Computed values

With HISS, we obtain for tetragonal K3OBr (1 0 1) (P4/mbm) (film thickness 10.6 Å) (remark: doubtful: it includes the strain energy of another functional's geometry) a surface energy of 0.33 J m-2.
With vdW-DF3-opt2, we obtain for orthorhombic PdV (1 0 0) (Pnma) (film thickness 4.6 Å) a surface energy of 1.94 J m-2.
With DFT-LDA, we obtain for rhombohedral ZnRh2Ba2 (11-20) (R-3m) (film thickness 6.7 Å) (remark: doubtful: it includes the strain energy of another functional's geometry) a surface energy of 0.95 J m-2.
Calculations on tetragonal MnTiSb (1 0 0) (P4/nmm) (film thickness 10.2 Å) with BLYP (remark: doubtful: it includes the strain energy of another functional's geometry) yield a surface energy of 1.00 J m-2.
Calculations on rhombohedral Pt3Te8 (0001) (R-3) (film thickness 3.6 Å) with HSE06 hybrid DFT (remark: doubtful: it includes the strain energy of another functional's geometry) yield a surface energy of 0.24 J m-2.
With HSE06 hybrid DFT, we obtain for the (11-20) surface of La4InGa3 (R-3m) (8.0 Å film) (remark: doubtful: it includes the strain energy of another functional's geometry) a surface energy of 0.96 J m-2.
Calculations on orthorhombic ZnMg2S2Se (1 1 0) (Cmc21) (film thickness 18.0 Å) with DFT-LDA yield a surface energy of 0.57 J m-2.
Calculations on monoclinic Zn2Ca3Si4 (0 1 0) (C2/m) (film thickness 8.2 Å) with r2SCAN+rVV10 yield a surface energy of 1.23 J m-2.